Compound  Symmetry  System  Functional  Remark  Result
GaAlAsSb  P3m1  under biaxial strain of +1.6% in the (0001) plane, other dimensions fixed  PET-OMat-S (machine-learned potential)  without LO-TO splitting  top optical phonon 295 cm-1
Pd$_{3}$Fe  Pmmn  -  vdW-DF  doubtful: it includes the strain energy of another functional's geometry  energy relative to the Pm-3m structure -0.32 meV/atom
Mg$_{2}$TlAlCl$_{8}$  Cmmm  pressure: 1 GPa  PET-OMat-S (machine-learned potential)  doubtful: it relaxed to a cell whose proportions differ from the given one's by over 8%  volume 27 Å³/atom
CdZnTe2  R3m  -3.6% biaxial strain in the (0001) plane  PET-OMat-S (machine-learned potential)  without LO-TO splitting  top optical phonon 172 cm-1
ZrOTe  I-4m2  -  SevenNet-0 (machine-learned potential)  -  energy of formation -1.2 eV/atom
Mg$_{2}$GeSiO$_{6}$  R3  -0.5% (0001) biaxial strain  DFT (PBE)  -  mean electron mass 0.41 m_e
wurtzite aluminum phosphide  P6$_{3}$mc  -3.6% (11$\bar{2}$0) biaxial strain  DFT-LDA  -  mean electron mass 0.32 m_e
sinoite (disilicon dinitride oxide)  -  +2% uniaxial deformation along [100]  GW (G₀W₀@PBE)  -  calculated smallest direct gap 6.801 eV
Li$_{2}$TaNbO$_{6}$  R3  -1% (0001) biaxial strain  GLLB-SC  doubtful  mean electron mass 1.83 m_e
Al$_{2}$SeS  -  isolated sheet, both in-plane lattice constants changed by -0.75%  hybrid DFT (HSE06)  -  calculated smallest direct gap 3.533 eV
chalcopyrite magnesium silicon phosphide  -  -0.8% uniaxial deformation along [001]  DFT (PBEsol)  doubtful  static permittivity 11
titanium nitride fluoride  F$\bar{4}$3m  -  rSCAN  without LO-TO splitting  top optical phonon 545 cm-1
MnP-type IrSi  Pnma  +4.5% shear strain between [100] and [010]  MACE-MPA-0 (machine-learned potential)  -  energy relative to the unstrained cell 9.631 meV/atom; shear stress 4.695 GPa
HfNiSi$_{2}$  Pmm2  -  PET-OMat-S (machine-learned potential)  -  volume 15 Å³/atom
NaBiTi2O6  P4mm  at 4 GPa  SevenNet-0+D3(BJ) (machine-learned potential)  -  volume 12 Å³/atom
magnesium tantalate  P4$_{2}$/mnm  +1.6% uniaxial deformation along [001]  DFT (PBE)  doubtful: the k-points may have missed a band edge, or a crossing of bands  mean electron mass 1.38 m_e